Formula, Space group, Case, Theory, Remark, Result
YAG (Y3Al5O12), Ia-3d, Ag on Y's site, r2SCAN, this charge state isn't settled, Bader charge of the Ag atom (defect charge +1) 1.17 e; Bader charge of the Ag atom (defect charge 0) 1.18 e
HfO2 (hafnium oxide), Pca21, interstitial Ag (Ag_i), r2SCAN, this charge state isn't settled, Bader charge of the Ag atom (defect charge -5) -0.83 e
Ge4Se3S, P-1, "Ag dopant on a Ge site (AgGe), ordered alloy, host site 2i (neighbors: 1 × S, 2 × Se, ⟨d⟩ = 2.53 Å)", r2SCAN+rVV10, -, Bader charge of the Ag atom (defect charge -1) 0.36 e; Bader charge of the Ag atom (defect charge -3) 0.08 e